DFT results

We ran r2SCAN+rVV10//rev-vdW-DF2 on MoHO$_2$I* dissociation to MoO$_2$I* + H* at the (110) surface of molybdenum (remark: this method puts whole depositions too far uphill; a bond is so stretched that an adsorbate may be little more than its pieces) and found that its reaction energy with each species adsorbed separately is -0.24 eV.
We ran RPBE//rev-vdW-DF2 on the reaction Ru(C6H6)(chd)* + O* → Ru(C6H6)* + cyclo[CH(O)CH2CH2CHCHCH]* on Ru(0001) (chd: 1,3-cyclohexadiene) (remark: this method puts whole depositions too far uphill) and found that its reaction energy with each species adsorbed separately is -1.04 eV.